Computed values

tetragonal Mg<sub>30</sub>ZnFeO<sub>32</sub> (magnesium zinc iron oxide) in P4/mmm was studied in r2SCAN+U, where its highest lattice vibrational frequency equals 695 cm^-1, its highest LO phonon frequency at Γ equals 692 cm^-1, its ⟨ω<sub>ph</sub>⟩ equals 393 cm^-1, its Debye temperature Θ<sub>D</sub> based on the mean phonon frequency ⟨ω⟩ equals 754 K, its largest phonon DOS gap equals 0 cm^-1 and its vibrational energy at 0 K equals 73.1 meV per atom.

Within r²SCAN, orthorhombic LaC<sub>6</sub>N<sub>9</sub> in Cmcm is found to have a highest lattice vibrational frequency of 2341 cm^-1, a highest LO phonon frequency at Γ of 2341 cm^-1, a ⟨ω<sub>ph</sub>⟩ of 652 cm^-1, a Debye temperature Θ<sub>D</sub> based on the mean phonon frequency ⟨ω⟩ of 1250 K, a largest phonon DOS gap of 821 cm^-1 and a vibrational energy at 0 K of 121.2 meV per atom.